Calculated properties

| Crystal | System | Theory | Remark | Result |
|---|---|---|---|---|
| Σ5 (210)[001] symmetric tilt grain boundary in β-Sn | - | DFT (r2SCAN) | this method missed its lab check; r2SCAN puts another bulk phase lower; sensitive to the k-points | interfacial energy of the grain boundary 0.194 J/m2; grain boundary excess volume per unit area 0.21 angstrom |
| amorphous SiO2 with 4.1 OH per nm² | reaction O-H* + SiMe(OMe)3 → O-SiMe(OMe)2* + MeOH (first ligand exchange), 1.45 nm² cell | HSE06-D3(BJ)//r²SCAN+rVV10 with a CCSD(T) cluster correction | r2SCAN+rVV10 missed its lab check on barriers; one patch of a glass that a learned potential made | forward barrier from the adsorbed state 1.43 eV; TS energy relative to isolated reactants 0.10 eV; back-reaction barrier from the surface-bound products 1.37 eV; overall barrier Eb (biggest climb from any state to a downstream state, up to and including desorption) 1.43 eV |